formula  symmetry  theory  remark  result  experimental value
CaZrO3  R3c  GGA-PBEsol  -  shear modulus (Hill average) 75.44 GPa; Young's modulus (Hill average) 194.5 GPa; elastic constant C11 285.6 GPa; elastic constant C12 126.7 GPa; elastic constant C13 97.90 GPa  CaZrO3 (Pnma): Young's modulus 180 GPa (ceramic)
In6N5P  P31m  GGA-PBEsol  -  shear modulus (Hill average) 47.49 GPa; Young's modulus (Hill average) 125.7 GPa; elastic constant C11 186.4 GPa; elastic constant C12 91.38 GPa; elastic constant C13 76.73 GPa; elastic constant C33 204.7 GPa  -
CdZn6O7  R3m, rhombohedral  MACE-MPA-0 (machine-learned potential)  -  shear modulus (Hill average) 35.62 GPa; Young's modulus (Hill average) 97.16 GPa; elastic constant C11 178.5 GPa; elastic constant C12 89.64 GPa; elastic constant C13 81.89 GPa; elastic constant C33 209.2 GPa  -
InAlO2  P63/mmc, hexagonal  r²SCAN  -  shear modulus (Hill average) 102.2 GPa; Young's modulus (Hill average) 255.2 GPa; elastic constant C11 341.4 GPa; elastic constant C12 94.57 GPa; elastic constant C13 45.47 GPa; elastic constant C33 470.9 GPa  -
Zn3STe2  P3m1, trigonal  Stillinger-Weber (force field)  -  shear modulus (Hill average) 31.97 GPa; Young's modulus (Hill average) 84.97 GPa; elastic constant C11 147.6 GPa; elastic constant C12 72.36 GPa; elastic constant C13 51.71 GPa; elastic constant C33 112.0 GPa  -
Rb2BaThS4  P2/m, monoclinic  GGA-PBEsol  -  shear modulus (Hill average) 20.05 GPa; Young's modulus (Hill average) 50.78 GPa; Poisson's ratio (Hill average) 0.266; longitudinal speed of sound in a polycrystal 3.759 km/s; transverse speed of sound in a polycrystal 2.121 km/s  -
CsYIn2I6  R3, rhombohedral  MACE-MPA-0 (machine-learned potential)  -  shear modulus (Hill average) 2.25 GPa; Young's modulus (Hill average) 6.13 GPa; elastic constant C11 11.06 GPa; elastic constant C12 8.42 GPa; elastic constant C13 4.72 GPa; elastic constant C33 9.89 GPa  -
MgY2GeO6  R-3, rhombohedral  PET-OMat-S (machine-learned potential)  -  shear modulus (Hill average) 68.23 GPa; Young's modulus (Hill average) 172.8 GPa; elastic constant C11 263.3 GPa; elastic constant C12 108.5 GPa; elastic constant C13 41.33 GPa; elastic constant C33 219.3 GPa  -
Pt8Ni2ZnHg  I4/mmm, tetragonal  SevenNet-0 (machine-learned potential)  -  shear modulus (Hill average) 34.30 GPa; Young's modulus (Hill average) 96.33 GPa; highest zone-centre vibration of the computed cell 206.8 cm⁻¹; energy of mixing from Pt4NiZn and Pt4NiHg in the P4/mmm structure 14.10 meV/atom; Poisson's ratio (Hill average) 0.404; longitudinal speed of sound in a polycrystal 3.490 km/s  -
Be2Zn3S4Se  I-4m2, tetragonal  MACE-MPA-0+D3(BJ) (machine-learned potential)  -  shear modulus (Hill average) 37.74 GPa; Young's modulus (Hill average) 98.21 GPa; elastic constant C11 146.2 GPa; elastic constant C12 30.10 GPa; elastic constant C13 68.80 GPa; elastic constant C33 113.3 GPa  -
CaRhN  P4/mmm, tetragonal  PET-MAD-S 1.6 (machine-learned potential)  -  shear modulus (Hill average) 40.97 GPa; Young's modulus (Hill average) 108.9 GPa; elastic constant C11 84.26 GPa; elastic constant C12 73.44 GPa; elastic constant C13 68.40 GPa; elastic constant C33 617.6 GPa  -
HfAg  P4/nmm  PET-OMAD-S (machine-learned potential)  -  shear modulus (Hill average) 54.46 GPa; Young's modulus (Hill average) 142.2 GPa; elastic constant C11 161.4 GPa; elastic constant C12 115.8 GPa; elastic constant C13 95.21 GPa; elastic constant C33 164.4 GPa  -
Al4PAs2Sb  P-42m, tetragonal  PET-OMAD-S (machine-learned potential)  -  shear modulus (Hill average) 35.03 GPa; Young's modulus (Hill average) 89.28 GPa; elastic constant C11 97.11 GPa; elastic constant C12 49.46 GPa; elastic constant C13 50.44 GPa; elastic constant C33 98.31 GPa  -
BaWS4  I41/a  PET-MAD-S 1.6 (machine-learned potential)  -  shear modulus (Hill average) 9.79 GPa; Young's modulus (Hill average) 26.74 GPa; elastic constant C11 51.16 GPa; elastic constant C12 26.53 GPa; elastic constant C13 24.54 GPa; elastic constant C33 46.50 GPa  -
PtCuAg2  P4mm, tetragonal  MACE-MPA-0 (machine-learned potential)  -  shear modulus (Hill average) 41.37 GPa; Young's modulus (Hill average) 110.9 GPa; elastic constant C11 188.6 GPa; elastic constant C12 61.96 GPa; elastic constant C13 102.4 GPa; elastic constant C33 133.7 GPa  -
BaZnOTe  P3m1, trigonal  PET-MAD-S 1.6 (machine-learned potential)  -  shear modulus (Hill average) 19.86 GPa; Young's modulus (Hill average) 52.29 GPa; elastic constant C11 89.83 GPa; elastic constant C12 42.46 GPa; elastic constant C13 28.90 GPa; elastic constant C33 60.93 GPa  -
Mn4Pd4Ge  I4/mmm, tetragonal  PET-OMat-S (machine-learned potential)  not the ground state  shear modulus (Hill average) 27.72 GPa; Young's modulus (Hill average) 76.49 GPa; elastic constant C11 147.6 GPa; elastic constant C12 72.20 GPa; elastic constant C13 96.87 GPa; elastic constant C33 128.9 GPa  -
BeMg2ZnSeTe3  Amm2, orthorhombic  PET-MAD-S 1.6 (machine-learned potential)  -  shear modulus (Hill average) 20.86 GPa; Young's modulus (Hill average) 54.21 GPa; Poisson's ratio (Hill average) 0.299; longitudinal speed of sound in a polycrystal 4.080 km/s; transverse speed of sound in a polycrystal 2.184 km/s; elastic Debye temperature 239.8 K  -
In6BiSbTe4  C2/m  PET-OMAD-S (machine-learned potential)  -  shear modulus (Hill average) 17.79 GPa; Young's modulus (Hill average) 47.28 GPa; highest zone-centre vibration of the computed cell 120.3 cm⁻¹; energy of mixing from In3SbTe2 and In3BiTe2 in the P-3m1 structure 0.564 meV/atom; Poisson's ratio (Hill average) 0.329; longitudinal speed of sound in a polycrystal 3.080 km/s  -
Be3ZnSe3Te  Pm, monoclinic  PET-OMat-S (machine-learned potential)  -  shear modulus (Hill average) 38.19 GPa; Young's modulus (Hill average) 95.01 GPa; Poisson's ratio (Hill average) 0.244; longitudinal speed of sound in a polycrystal 4.904 km/s; transverse speed of sound in a polycrystal 2.854 km/s; elastic Debye temperature 346.0 K  -
Zn6S2Se3Te  P3m1, trigonal  GGA-PBEsol  -  shear modulus (Hill average) 28.58 GPa; Young's modulus (Hill average) 74.77 GPa; elastic constant C11 105.0 GPa; elastic constant C12 48.16 GPa; elastic constant C13 37.87 GPa  -
InAl2P2N  Imm2, orthorhombic  PET-OMAD-S (machine-learned potential)  -  shear modulus (Hill average) 45.95 GPa; Young's modulus (Hill average) 118.9 GPa; Poisson's ratio (Hill average) 0.294; Vickers hardness (empirical estimate) 6.938 GPa; longitudinal speed of sound in a polycrystal 6.508 km/s; transverse speed of sound in a polycrystal 3.515 km/s  -
Hg2SnGeAs4  I-4, tetragonal  SevenNet-0 (machine-learned potential)  -  shear modulus (Hill average) 11.60 GPa; Young's modulus (Hill average) 32.13 GPa; elastic constant C11 60.01 GPa; elastic constant C12 40.38 GPa; elastic constant C13 40.54 GPa; elastic constant C33 56.18 GPa  -
TiRuTe  F-43m, cubic  PET-OMAD-S (machine-learned potential)  -  shear modulus (Hill average) 26.87 GPa; Young's modulus (Hill average) 75.16 GPa; elastic constant C11 168.3 GPa; elastic constant C12 101.1 GPa; elastic constant C44 23.14 GPa; Poisson's ratio (Hill average) 0.399  -
Hf2TiSe6  C2/m, monoclinic  rVV10  -  shear modulus (Hill average) 22.08 GPa; Young's modulus (Hill average) 54.94 GPa; Poisson's ratio (Hill average) 0.244  -
Cd2Hg4Se5S  Cm, monoclinic  Stillinger-Weber (force field)  -  shear modulus (Hill average) 23.51 GPa; Young's modulus (Hill average) 61.61 GPa; highest zone-centre vibration of the computed cell 340.6 cm⁻¹; energy of mixing from CdHg2S3 and CdHg2Se3 in the Cmc21 structure 2.473 meV/atom; Poisson's ratio (Hill average) 0.310; longitudinal speed of sound in a polycrystal 3.415 km/s  -
TiV3O6  R3, rhombohedral  GGA-PBEsol  doubtful  shear modulus (Hill average) 91.41 GPa; Young's modulus (Hill average) 243.7 GPa; elastic constant C11 334.7 GPa; elastic constant C12 176.2 GPa; elastic constant C13 198.6 GPa; elastic constant C33 386.7 GPa  -
AgHg2InTe2Se2  Fmm2, orthorhombic  DFT-LDA  -  shear modulus (Hill average) 14.64 GPa; Young's modulus (Hill average) 40.16 GPa; highest zone-centre vibration of the computed cell 194.8 cm⁻¹; Poisson's ratio (Hill average) 0.372; longitudinal speed of sound in a polycrystal 3.172 km/s; transverse speed of sound in a polycrystal 1.433 km/s  -
SrPdP  P63/mmc, hexagonal  PET-OMAD-S (machine-learned potential)  -  shear modulus (Hill average) 34.03 GPa; Young's modulus (Hill average) 89.01 GPa; elastic constant C11 151.1 GPa; elastic constant C12 89.99 GPa; elastic constant C13 37.51 GPa; elastic constant C33 99.89 GPa  -
B5N4P  I-4  PET-OMat-S (machine-learned potential)  -  shear modulus (Hill average) 284.1 GPa; Young's modulus (Hill average) 642.6 GPa; elastic constant C11 632.4 GPa; elastic constant C12 102.8 GPa; elastic constant C13 136.8 GPa; elastic constant C33 594.9 GPa  -
PbZn3Te2Se2  Cmm2, orthorhombic  PET-OMat-S (machine-learned potential)  -  shear modulus (Hill average) 14.73 GPa; Young's modulus (Hill average) 38.56 GPa; highest zone-centre vibration of the computed cell 193.5 cm⁻¹; Poisson's ratio (Hill average) 0.309; longitudinal speed of sound in a polycrystal 3.033 km/s; transverse speed of sound in a polycrystal 1.594 km/s  -
CrMn2Ni  P4/mmm, tetragonal  PET-OMat-S (machine-learned potential)  -  shear modulus (Hill average) 45.84 GPa; Young's modulus (Hill average) 113.3 GPa; elastic constant C11 118.6 GPa; elastic constant C12 100.3 GPa; elastic constant C13 35.65 GPa; elastic constant C33 92.88 GPa  -